Simulation summary

* Tl2PtHfS4 (I4/mcm): PBE magnetic moment 0.00 μB/atom
* Hf4PdAl (I422): r2SCAN+rVV10 magnetic moment 0.00 μB/atom